r2SCAN+rVV10 run on Rb2MgPu2S6 (C2/m) finished: computed least direct gap = 0.61 eV, computed band gap with spin-orbit coupling = 0.48 eV
HSE06 run on Rb2K2F5 (Cmce) finished: computed least direct gap = 0.09 eV